Calculated properties

formula & symmetry & system & method & remark & result \\
\hline
PtRuCuAl & P4_2/mmc, tetragonal & at the lattice parameters of PtAgCuAl & optB88-vdW & - & N(E) within ~0.2 eV of E_F 1.326 states/eV per atom \\
AgCu2Sn2 & P-6m2, hexagonal & - & MS2 & - & N(E) within ~0.2 eV of E_F 0.369 states/eV per atom \\
Fe5Ge & P-3m1 & - & WC & - & N(E) within ~0.2 eV of E_F 0.899 states/eV per atom; degree of spin polarisation around E_F -20.85 %; maximum local spin moment 2.469 μ_B \\
Ni3Ga2Al & P-3m1, trigonal & - & SCAN & - & N(E) within ~0.2 eV of E_F 0.415 states/eV per atom \\
TiTaC & P2_1/m, monoclinic & - & vdW-DF2 & - & N(E) within ~0.2 eV of E_F 0.840 states/eV per atom \\
MgYPt4 & F-43m, cubic & - & HSEsol & - & N(E) within ~0.2 eV of E_F 0.344 states/eV per atom; Voigt–Reuss–Hill shear modulus 68.22 GPa; VRH-averaged elastic modulus E 182.7 GPa; elastic constant C11 257.1 GPa; elastic constant C12 155.0 GPa; elastic constant C44 82.84 GPa \\
YTiAl & P4/nmm, tetragonal & at the lattice parameters of YHfAl & WC & - & N(E) within ~0.2 eV of E_F 1.452 states/eV per atom \\
HgO & P6_3mc, hexagonal & at the lattice parameters of CdO & DFT-PBEsol & - & N(E) within ~0.2 eV of E_F 0.100 states/eV per atom \\
NbPt2Ag & P4/mmm, tetragonal & - & mBEEF & - & N(E) within ~0.2 eV of E_F 0.608 states/eV per atom; average Fermi velocity 4.304 10⁵ m/s \\
RbK3N4F2 & Cm & at 10 GPa & r2SCAN+SOC & - & N(E) within ~0.2 eV of E_F 0.359 states/eV per atom \\
Ti3Cu & Pm-3n & on the lattice of Ti3Pd & DFT-HSE06 & doubtful: the average over energy may be far from the value at the Fermi level itself, and can even change the other way & N(E) within ~0.2 eV of E_F 0.732 states/eV per atom \\
SrMgZrPt2 & I-4m2 & on the lattice of SrMgTiPt2 & DFT-HSE06 & - & N(E) within ~0.2 eV of E_F 0.629 states/eV per atom \\
Ti3Ru & Immm, orthorhombic & - & rVV10 & - & N(E) within ~0.2 eV of E_F 1.158 states/eV per atom; average Fermi velocity 2.630 10⁵ m/s \\
Sr2RuAgN & P4/mmm, tetragonal & - & mBEEF & - & N(E) within ~0.2 eV of E_F 0.377 states/eV per atom \\
TiTa2Nb3C3 & R3 & - & HSE12 & - & N(E) within ~0.2 eV of E_F 0.272 states/eV per atom \\
ScInBiO2 & I4mm & +2.4% biaxial strain in the (001) plane, other dimensions held & DFT-r2SCAN & - & N(E) within ~0.2 eV of E_F 0.209 states/eV per atom; total energy per atom referenced to zero strain 13.24 meV atom⁻¹; avg. in-plane stress (+ = tension) 4.497 GPa \\